{"compound": "La4InSnSi4", "space_group": "P4/m", "system": "at 6 GPa", "method": "r²SCAN", "density of states within about 0.2 eV of the Fermi level [states/eV per atom]": 0.426}
{"compound": "HfSTe", "space_group": "P3m1", "method": "LDA (VWN)", "remark": "doubtful", "density of states within about 0.2 eV of the Fermi level [states/eV per atom]": 0.186}
{"compound": "AlAg", "space_group": "P6̄m2", "system": "+2.4% axial strain in the [0001] direction", "method": "LDA", "remark": "doubtful", "density of states within about 0.2 eV of the Fermi level [states/eV per atom]": 0.280}
{"compound": "HfVCrN₃", "space_group": "I4mm", "method": "PBEsol", "remark": "doubtful", "density of states within about 0.2 eV of the Fermi level [states/eV per atom]": 0.507, "spin polarisation near the Fermi level [%]": -27.34, "largest spin moment on one atom [μB]": 2.195}
{"compound": "In₂Ru₃Mn₃C₂", "space_group": "P4mm", "method": "PBEsol", "density of states within about 0.2 eV of the Fermi level [states/eV per atom]": 0.608, "spin polarisation near the Fermi level [%]": -25.21, "largest spin moment on one atom [μB]": 2.293, "energy relative to the P-4m2 order [meV/atom]": 2.405}
{"compound": "VTi₄N₅", "space_group": "R3̄m", "system": "(112̄0) biaxial strain, ε = +1.5%", "method": "r²SCAN", "density of states within about 0.2 eV of the Fermi level [states/eV per atom]": 0.472, "energy relative to the unstrained cell [meV/atom]": 7.475, "mean in-plane stress, positive in tension [GPa]": 8.912}
{"compound": "ZrOHCl", "space_group": "Pmm2", "system": "-0.8% biaxial strain in the (001) plane", "method": "PBE", "density of states within about 0.2 eV of the Fermi level [states/eV per atom]": 0.590, "mean Fermi velocity [10⁵ m/s]": 2.176, "energy relative to the unstrained cell [meV/atom]": 1.211, "mean in-plane stress, positive in tension [GPa]": -1.487}
{"compound": "SnGeC₃", "space_group": "R3m", "method": "LDA", "density of states within about 0.2 eV of the Fermi level [states/eV per atom]": 0.096}
{"compound": "In₂CuGeO₆", "space_group": "P6̄m2", "method": "r²SCAN", "density of states within about 0.2 eV of the Fermi level [states/eV per atom]": 0.080, "spin polarisation near the Fermi level [%]": -48.28, "largest spin moment on one atom [μB]": 0.734}
{"compound": "Pt₂GeSi", "space_group": "Pmc2₁", "system": "+0.8% axial strain in the [100] direction", "method": "WC", "density of states within about 0.2 eV of the Fermi level [states/eV per atom]": 0.234}
{"compound": "PtPd2NiSi2", "space_group": "P-4m2", "system": "-0.75% biaxial strain in the (100) plane", "method": "r²SCAN", "density of states within about 0.2 eV of the Fermi level [states/eV per atom]": 0.455}
{"compound": "A15 Mo3Ga", "space_group": "Pm-3n", "method": "WC", "density of states within about 0.2 eV of the Fermi level [states/eV per atom]": 0.472}
{"compound": "VWSe4", "system": "sheet, on the lattice of MoWSe4", "method": "LDA", "density of states within about 0.2 eV of the Fermi level [states/eV per atom]": 0.645, "largest spin moment on one atom [μB]": 0.000}
{"compound": "Ta", "space_group": "Im-3m", "system": "+0.5% biaxial strain in the (001) plane", "method": "PBEsol", "density of states within about 0.2 eV of the Fermi level [states/eV per atom]": 1.312, "mean Fermi velocity [10⁵ m/s]": 6.092, "energy relative to the unstrained cell [meV/atom]": 0.514, "mean in-plane stress, positive in tension [GPa]": 1.071}
{"compound": "GaLaSb₂", "space_group": "C222₁", "method": "r²SCAN", "remark": "doubtful", "density of states within about 0.2 eV of the Fermi level [states/eV per atom]": 0.191}
{"compound": "CuRh", "space_group": "Cmmm", "system": "under 12 GPa", "method": "PBE", "density of states within about 0.2 eV of the Fermi level [states/eV per atom]": 1.255, "mean Fermi velocity [10⁵ m/s]": 3.499}
{"compound": "C15 Ir₂Ca", "method": "r²SCAN", "density of states within about 0.2 eV of the Fermi level [states/eV per atom]": 0.902}
{"compound": "NbErO₄", "space_group": "I4̄m2", "system": "(001) biaxial strain, ε = +4.5%", "method": "r²SCAN", "density of states within about 0.2 eV of the Fermi level [states/eV per atom]": 0.916, "spin polarisation near the Fermi level [%]": -99.99, "largest spin moment on one atom [μB]": 2.938}
{"compound": "NbTaAsP", "space_group": "Imm2", "system": "+4.5% shear deformation between [001] and [010]", "method": "rev-vdW-DF2", "remark": "doubtful", "density of states within about 0.2 eV of the Fermi level [states/eV per atom]": 0.126}
{"compound": "RuFe", "space_group": "Pm3̄m", "method": "AM05", "density of states within about 0.2 eV of the Fermi level [states/eV per atom]": 1.315, "mean Fermi velocity [10⁵ m/s]": 4.026, "spin polarisation near the Fermi level [%]": -24.03, "largest spin moment on one atom [μB]": 2.365, "energy relative to the P4/nmm structure [meV/atom]": 114.7}
{"compound": "L12 Al₃Sc", "space_group": "Pm3̄m", "system": "under 8 GPa", "method": "PBEsol", "density of states within about 0.2 eV of the Fermi level [states/eV per atom]": 0.295, "mean Fermi velocity [10⁵ m/s]": 7.755}
{"compound": "SbNbBi₂Br₂", "space_group": "P6̄m2", "method": "PBE+D3(BJ)", "density of states within about 0.2 eV of the Fermi level [states/eV per atom]": 0.501}
{"compound": "SnCdS₃", "space_group": "R3m", "system": "-1.5% axial strain in the [11̄00] direction", "method": "PBE+D3(BJ)", "density of states within about 0.2 eV of the Fermi level [states/eV per atom]": 0.246, "energy relative to the unstrained cell [meV/atom]": 0.808, "uniaxial stress, positive in tension [GPa]": -0.795}
{"compound": "Sn₂AlAgNa₄", "space_group": "C2/m", "system": "+2% [001] uniaxial strain, lateral dimensions fixed", "method": "PBEsol", "remark": "doubtful", "density of states within about 0.2 eV of the Fermi level [states/eV per atom]": 0.151}
{"compound": "PdTiZr₂Si₄", "space_group": "Pm", "system": "+3% axial strain in the [001] direction", "method": "optB86b-vdW", "density of states within about 0.2 eV of the Fermi level [states/eV per atom]": 0.419}
{"compound": "SnHfSe₂Te₂", "system": "free-standing 2D crystal", "method": "PBE", "density of states within about 0.2 eV of the Fermi level [states/eV per atom]": 0.249}
{"compound": "Sn₂Ni₃Sb₂", "space_group": "C2/m", "method": "r²SCAN", "density of states within about 0.2 eV of the Fermi level [states/eV per atom]": 0.398}
{"compound": "SnCd₇", "space_group": "P4/mmm", "method": "PW91", "density of states within about 0.2 eV of the Fermi level [states/eV per atom]": 0.379}
{"compound": "V₂N", "space_group": "P3̄1m", "system": "constrained to the Ta₂N lattice", "method": "vdW-DF-C09", "density of states within about 0.2 eV of the Fermi level [states/eV per atom]": 0.902}
{"compound": "fcc Pt", "measured": "shear modulus = 61 GPa (polycrystal, 291 K, pure, cast), Young's modulus = 167 GPa (polycrystal, drawn), C11 = 346.7 GPa (cubic, single crystal), C12 = 250.7 GPa (single crystal, 300 K)", "method": "PBE", "density of states within about 0.2 eV of the Fermi level [states/eV per atom]": 1.891, "mean Fermi velocity [10⁵ m/s]": 4.009, "shear modulus (Hill average) [GPa]": 62.55, "Young's modulus (Hill average) [GPa]": 173.3, "elastic constant C11 [GPa]": 316.4, "elastic constant C12 [GPa]": 221.2}
{"compound": "ZrSeTe", "system": "sheet", "method": "PBEsol", "density of states within about 0.2 eV of the Fermi level [states/eV per atom]": 0.269}
{"compound": "TiRuCN", "space_group": "P3m1", "method": "r²SCAN", "density of states within about 0.2 eV of the Fermi level [states/eV per atom]": 0.547}